Sr2Ga3 (space group Cmcm) by r2SCAN+rVV10 -> formation energy -0.6 eV per atom
Zn4CdSe5 (space group I-4, tetragonal), temperature: 300 by r2SCAN+rVV10 -> phonon thermal conductivity along the c axis at 300 K from r2SCAN Boltzmann transport calculations 7.60 W m⁻¹ K⁻¹
Tb2TeS2 (space group Immm, orthorhombic) by HSE06 hybrid DFT -> HSE06 BTE lattice thermal conductivity κ_L in the best-conducting direction at 300 K 4.45 W m⁻¹ K⁻¹
Pt5Mn3 (space group Cmmm, orthorhombic) by r2SCAN meta-GGA -> modulus of elasticity in shear 90 GPa, E 235 GPa
CoMnGe (space group Pnma, orthorhombic) by r2SCAN+DMFT at 600 K with a fixed double counting, paramagnetic, with an assumed rate for phonons -> DMFT resistivity at 600 K 214 μΩ-cm, S(600 K) from paramagnetic DMFT -21 uV/K
La5NaTe8 (space group I-4, tetragonal) by DFT (PBEsol) -> bulk modulus B 51 GPa
InZnPSe (space group R3m, rhombohedral) by r2SCAN+rVV10 -> magnetization M 0.0 μ_B/atom
BiGa2S4 (space group P4/nnc) by HSE06 hybrid DFT -> HSE06 BTE lattice thermal conductivity κ_L in the best-conducting direction at 300 K 6.54 W m⁻¹ K⁻¹
Gd2Te3(013) slab (space group Pnma, orthorhombic) by r2SCAN meta-GGA -> surface formation energy 0.5 J/m^2
UThC2 (space group R-3m, rhombohedral) by r2SCAN meta-GGA (remark: the magnetic order is undecided) -> largest local moment 0.33 μ_B, spontaneous magnetization 0.00 T, Fermi-level spin polarization magnitude 0.00 %, ferromagnetic stabilization energy relative to the lowest competing magnetic order -3 meV per magnetic atom
Gd2EuTe4 (space group P2/m, monoclinic) by HSE06 hybrid DFT -> theoretical smallest valence-to-conduction band separation at the same k-point 0.70 eV
ScAsTe (space group P4/nmm), temperature: 300 by HSE06 hybrid DFT -> 4ph share of the total scattering rate of heat-carrying phonons at 300 K (HSE06 phonon BTE) 18.3 %, thermal-conductivity-weighted median phonon mean free path at 300 K from HSE06 BTE calculations 8.7 nm